Simulation summary

Calculations on C12H12BBrCdN8 [P4/n] with HSE06 yield a calculated band gap of 5.59 eV.
Calculations on Gd6IrO12 [R-3] with HSE06 yield a calculated band gap of 2.08 eV.
With r2SCAN, we obtain for TiFe2Pd9 [P4/mmm] a calculated band gap of 0.00 eV.
With HSE06, we obtain for the francium zinc fluoride Fr2Zn3F8 [C2/m, No. 12] a calculated band gap of 6.18 eV.
With GW (G0W0 from r2SCAN), we obtain for infinite-layer SrFeO2 [P4/mmm] a calculated band gap of 0.97 eV.
Calculations on C16H12CdN6O4 [C2/c, No. 15] with HSE06 yield a calculated band gap of 3.14 eV.
With HSE06, we obtain for the potassium plutonium tin chloride KPuSn2Cl8 [P-1, No. 2] a calculated band gap of 3.32 eV.
With HSE06, we obtain for CsFePO4·6H2O [Imm2, No. 44] a calculated band gap of 3.72 eV.
Calculations on the rubidium cerium protactinium telluride Rb3CePa2Te6 [C2/m, No. 12] with HSE06 yield a calculated band gap of 0.00 eV.
Calculations on the copper mercury gallium selenide CuHg2GaSe4 [I-4, No. 82] with HSE06 yield a calculated band gap of 0.49 eV.
Calculations on PbBi2Po2S2 [R-3m, No. 166] with r2SCAN+rVV10 yield a calculated band gap of 0.38 eV.
Calculations on BaSrBiFeO6 [F-43m, No. 216] with HSE06 yield a calculated band gap of 1.29 eV.